DFT results

| formula | space group | method | remark | net magnetization [Bohr magnetons per atom] |
|---|---|---|---|---|
| Y2Au4ZnIn | R-3m, No. 166 | r2SCAN | - | 0.0 |
| BaPt5Pb3 | Cmcm | r2SCAN | - | 0.0 |
| Sr2Ge5S12 | P1, No. 1 | r2SCAN | - | 0.0 |
| AlSi | F-43m, No. 216 | r2SCAN | - | 0.0 |
| CoFe2Se4 | P21/m | r2SCAN | the magnetic order is undecided | 0.0 |
| MnSc2CrO7 | C2/m, No. 12 | r2SCAN+U | - | 0.5 |
| SrCaMgIn7 | Pmm2 | r2SCAN | - | 0.0 |
| NaMoF4 | C2/c, No. 15 | HSE06 | - | 0.0 |